First-principles data

Crystal	Symmetry	Case	Theory	Remark	Result
cubic yttrium oxide	Ia-3	Mn replacing Y, yttrium site having 6 oxygen neighbours, mean distance 2.28 Å, excess of spin-up over spin-down worth 4 μB at charge 0 and 5 μB at charge -1	r2SCAN	such values missed their lab check	E_rel (q = 0, from the q = -1 geometry) 1.48 eV; mean number of phonons emitted (Huang–Rhys factor) on relaxing in charge state 0 from the charge -1 geometry 33; effective phonon frequency ħΩ for charge state 0 in the 0/-1 configuration coordinate diagram 41 meV; E_rel (q = -1, from the q = 0 geometry) 1.58 eV; mean number of phonons emitted (Huang–Rhys factor) on relaxing in charge state -1 from the charge 0 geometry 44; effective phonon frequency ħΩ for charge state -1 in the 0/-1 configuration coordinate diagram 32 meV
sphalerite zinc selenide	-	As replacing Se, total magnetic moment 0 μB for q = +1 and 1 μB for q = 0	DD-r2SCAN	from an extrapolated curve; such values missed their lab check	E_rel (q = +1, from the q = 0 geometry) 0.42 eV